First-principles data

* otherwise hydrogen-covered silicon (001)-(2×1) surface, reaction Si2H6(g) → Si2H5* + H* (dissociative adsorption) at the two atoms of one dimer (bare Ge and bare Ge), 2.36 nm² cell: transition-state theory on HSE06-D3(BJ)//r2SCAN+rVV10 (remark: r2SCAN+rVV10 missed its lab check on barriers) log10 of the reaction rate per free site in s⁻¹ from the gas at 1 Torr and 400 °C 2.4, log10 of the reaction rate per free site in s⁻¹ from the gas at 1 Torr and 600 °C 2.3, log10 of the reaction rate per free site in s⁻¹ from the gas at 1 Torr and 800 °C 2.3, log10 of the reaction rate per free site in s⁻¹ from the gas at 1 Torr and 1000 °C 2.3, log₁₀ of the first-order rate constant for reaction from the adsorbed state, in s⁻¹, at 400 °C 8.9, log₁₀ of the first-order rate constant for reaction from the adsorbed state, in s⁻¹, at 600 °C 9.6
* (101) surface of α-cristobalite SiO₂ with a single-silanol density of 4.9 nm⁻², etch step (*O)Si(CH3)3 + H2O(g) → *OH + Si(CH3)3(OH)(g) (H2O breaking the last Si-O back bond), 1.63 nm² cell: transition-state theory on HSE06-D3(BJ)//r2SCAN+rVV10 (remark: r2SCAN+rVV10 missed its lab check on barriers) log10 of the reaction rate per free site in s⁻¹ from the gas phase at 1 Torr and 25 °C -19.1, log10 of the reaction rate per free site in s⁻¹ from the gas phase at 1 Torr and 250 °C -10.5, log10 of the reaction rate per free site in s⁻¹ from the gas phase at 1 Torr and 600 °C -5.8, base-10 logarithm of the first-order rate constant in s⁻¹ for reaction of the adsorbed reactant at 25 °C -17.0, base-10 logarithm of the first-order rate constant in s⁻¹ for reaction of the adsorbed reactant at 250 °C -4.5, base-10 logarithm of the first-order rate constant in s⁻¹ for reaction of the adsorbed reactant at 600 °C 2.2